compound  symmetry  system  functional  remark  result
Al8 Fe1 Mn7  Fd-3m  dopants far apart  rVV10  -  DOS near E_F (about ±0.4 eV) 0.901 states/eV per atom; electron spin polarization in an energy window around E_F -68.49 %; net spin magnetisation per cell 26.34 μ_B; max. atomic spin moment m_s 2.186 μ_B
Cu4Co2SiGeO10  Cm  -  MS-PBEl  -  DOS near E_F (about ±0.4 eV) 0.205 states/eV per atom; electron spin polarization in an energy window around E_F -6.60 %; max. atomic spin moment m_s 2.672 μ_B
2H-silver nickelate  P6₃/mmc  neutral V_Ni, supercell of 32 atoms  PBEsol  -  DOS near E_F (about ±0.4 eV) 0.500 states/eV per atom; electron spin polarization in an energy window around E_F 23.48 %; net spin magnetisation per cell 2.542 μ_B; max. atomic spin moment m_s 0.703 μ_B
Al2 C4 Nb5 Ti1  P-3m1  neutral Al_C (next to 6 Nb), supercell of 48 atoms  HSE06  -  DOS near E_F (about ±0.4 eV) 0.247 states/eV per atom
Sr4 Zn1  I4/mmm  -  HSE12s  -  DOS near E_F (about ±0.4 eV) 0.959 states/eV per atom
ScNi8Au3  R3m  neutral Sc-on-Au antisite (next to 3 Au, 12 Ni and 1 Sc), 36-atom cell  PBEsol  doubtful: the average over energy may be far from the value at the Fermi level itself, and can even change the other way  DOS near E_F (about ±0.4 eV) 1.040 states/eV per atom
Mg1 O6 W2  Pmn2₁  S_O (site 1 of 4), substitution level 1/24  PBEsol  -  DOS near E_F (about ±0.4 eV) 0.326 states/eV per atom
C2 Hf1 Ta1 V1  R3m  -  PBEsol  -  DOS near E_F (about ±0.4 eV) 0.430 states/eV per atom
S6 Ta1 Zr2  -  neutral V_S (next to 2 Ta and 1 Zr) in a sheet, supercell of 27 atoms  r2SCAN+SOC  doubtful  DOS near E_F (about ±0.4 eV) 0.330 states/eV per atom
Gd1 Mn1 O8 Sb2  P2  -  PBEsol  -  DOS near E_F (about ±0.4 eV) 0.120 states/eV per atom; electron spin polarization in an energy window around E_F 99.73 %; highest Gamma-point phonon wavenumber of the calculated cell 688.0 1/cm; max. atomic spin moment m_s 6.837 μ_B
Al8 La1 Mg3  P3  neutral Mg_Al (site 1 of 4), supercell of 36 atoms  OFR2  -  DOS near E_F (about ±0.4 eV) 0.429 states/eV per atom
Ge4 Mo1 Nb1  C2/m  Re_Mo, substitution level 1/6  HSE06  -  DOS near E_F (about ±0.4 eV) 0.255 states/eV per atom
SnCoGe  F-43m  -  optPBE-vdW  -  DOS near E_F (about ±0.4 eV) 0.654 states/eV per atom
Ti₂GaC MAX phase  -  Sc_Ti, substitution level 1/16  HSEsol  -  DOS near E_F (about ±0.4 eV) 0.285 states/eV per atom
In1 Mg7 Sn2  I4/mmm  neutral Mg_Sn, supercell of 30 atoms  rev-vdW-DF2  -  DOS near E_F (about ±0.4 eV) 0.322 states/eV per atom
D022 NbPd3  I4/mmm  Hf substituting for Nb, 1 in 9  HSE06  -  DOS near E_F (about ±0.4 eV) 0.330 states/eV per atom
Al2 C1 Mn2 Y1  P4/mmm  neutral Mn_Al, supercell of 24 atoms  LDA  -  DOS near E_F (about ±0.4 eV) 0.677 states/eV per atom; electron spin polarization in an energy window around E_F -9.09 %; net spin magnetisation per cell 10.04 μ_B; max. atomic spin moment m_s 3.027 μ_B
C1 La2 Mg1 Mn1  P4/mmm  -  r²SCAN  -  DOS near E_F (about ±0.4 eV) 0.668 states/eV per atom; electron spin polarization in an energy window around E_F 7.16 %; max. atomic spin moment m_s 3.061 μ_B
Ir4 Mg3 Zr1  P4/mmm  neutral Mg_Ir, supercell of 32 atoms  PBEsol  -  DOS near E_F (about ±0.4 eV) 0.328 states/eV per atom
Ti6N  P-31m  -  SG4  -  DOS near E_F (about ±0.4 eV) 0.980 states/eV per atom
Ge7 Ni3 Pt5 Si1  Pm  -  HISS  -  DOS near E_F (about ±0.4 eV) 0.205 states/eV per atom
C2 In1 Zn1 Zr4  P-6m2  Au_Zn, substitution level 1/4  r²SCAN  -  DOS near E_F (about ±0.4 eV) 0.521 states/eV per atom
Au1 Cu5 Sn4  P1  -  r2SCAN+D3(BJ)-ATM  -  DOS near E_F (about ±0.4 eV) 0.296 states/eV per atom
A15 tungsten  -  Ta_W (12-fold site), substitution level 1/32  PBEsol  -  DOS near E_F (about ±0.4 eV) 0.434 states/eV per atom
La4 Pt3 Zn1  Pmm2  neutral V_Pt (site 3 of 3), supercell of 32 atoms  r²SCAN  -  DOS near E_F (about ±0.4 eV) 0.816 states/eV per atom
Ba1 Cu3 Ni2  Cmcm  Pd_Ni, substitution level 1/8  PBEsol  -  DOS near E_F (about ±0.4 eV) 0.719 states/eV per atom
Co1 In2 Sc3  P4/mmm  -  r²SCAN  -  DOS near E_F (about ±0.4 eV) 0.395 states/eV per atom; electron spin polarization in an energy window around E_F 2.32 %; max. atomic spin moment m_s 1.588 μ_B
Ag2 Al1 Pd3  C2/m  -  AM05  -  DOS near E_F (about ±0.4 eV) 0.266 states/eV per atom
Cr5 V3  Im-3m  neutral vanadium-on-chromium antisite defect (next to 8 Cr), supercell of 32 atoms  PBEsol  -  DOS near E_F (about ±0.4 eV) 0.805 states/eV per atom
rhombohedral perovskite LaCuO₃  -  Cd_Cu, 12.5% Cd doping  AM05  -  DOS near E_F (about ±0.4 eV) 0.264 states/eV per atom
Co2 Ni1 Pt1  P4/mmm  -  r2SCAN+rVV10  -  DOS near E_F (about ±0.4 eV) 0.788 states/eV per atom; electron spin polarization in an energy window around E_F -65.19 %; max. atomic spin moment m_s 2.088 μ_B
In1 Sn3 Ti12  Pmmm  -  WC  -  DOS near E_F (about ±0.4 eV) 1.525 states/eV per atom